Calculations on an O atom (bonded to 1 In, 1 Ga and 1 Zn at 1.82 to 2.15 Å) in a-InGaZnO4 cooled at a rate of 3 × 10¹² K/s (undefected host, quenched structure no. 8) with r²SCAN (remark: such values missed their lab check; a learned potential made the glass) yield an oxygen-17 quadrupolar coupling C_Q of 5.06 MHz and a η_Q of 0.86.